Compound & Case & Theory & Remark & log10 of the reactive sticking coefficient at 300 °C, neglecting site blocking by the layer \\
\hline
reaction Ir(hfac)(CO)2* → Ir(hfac)(CO)* + CO* on Ir(211) precovered with 7.7 NH per nm² & 1.82 nm² cell, hfac: hexafluoroacetylacetonate & harmonic transition-state theory on RPBE//rev-vdW-DF2 & may be too fast, as any rise to the separated fragments isn't counted & -11.0 \\
loss of one H atom from adsorbed HCOOH to the Ru(10$\bar{1}$5) surface, leaving HCOO* and H*, at a C$_2$H$_5$ precoverage of 5.9 per nm² & surface cell area 1.35 nm² & harmonic transition-state theory on optB88-vdW//rev-vdW-DF2 & the same calculation in rev-vdW-DF2 missed its lab check on clean surfaces' barriers; the layer has a lower arrangement that the search missed; the layer rearranges into a higher form than its reference, and a lower one may exist; the search may have missed a lower arrangement of the layer; any barrier to entering the layer is left out & -0.8 \\
the reaction Rh(EtCp)(cod)* → Rh(cyclo[CH2CH2CHCHCH2CHCHCH])(EtCp)* + H* on Rh(211) precovered with 1.1 (EtCp) per nm² & 1.78 nm² cell, cod: 1,5-cyclooctadiene & harmonic transition-state theory on r2SCAN+rVV10//rev-vdW-DF2 & the same calculation in rev-vdW-DF2 missed its lab check on clean surfaces' barriers; the slab's lower magnetic state isn't used; may be too fast, as any rise to the separated fragments isn't counted & 0.0 \\
the reaction SiH(CH3)3* → SiH(CH3)2* + CH3* on Mo(110) precovered with 5.3 I per nm² & 1.12 nm² cell & harmonic transition-state theory on RPBE//rev-vdW-DF2 & the barrier may be too high, as the path starts above the reactants' lowest state; the layer rearranges into a higher form than its reference, and a lower one may exist; only an estimate, as no saddle converged; may be too fast, as any rise to the separated fragments isn't counted & -29.5 \\
the reaction Al(C2H5)3* → Al(C2H5)2* + C2H5* on Al-terminated γ-TiAl(110) precovered with 17.5 F per nm² & 1.37 nm² cell & harmonic transition-state theory on RPBE//rev-vdW-DF2 & the layer has a lower arrangement that the search missed; the barrier may be too high, as the path starts above the reactants' lowest state; the surface itself rearranges; the search may have missed a lower arrangement of the layer; may include a further rebuilding of the surface; any barrier to entering the layer is left out; may be too fast, as any rise to the separated fragments isn't counted & -14.2 \\